## Hf5CN4 in R-3m
PBE results
N(E) within ~0.2 eV of EF: 0.298 states/eV per atom